Calculated properties

Task: estimate the HSE12s result for Cl_Br (site 3 of 4) in rhombohedral Sc₇CBr₁₂ [No. 146] (site fraction 1/24) (remark: doubtful: the cells may differ in a second way, such as a distortion that only some of them made, so their differences needn't come from the stated change).
Answer: DOS near E_F (about ±0.4 eV) 0.278 states/eV per atom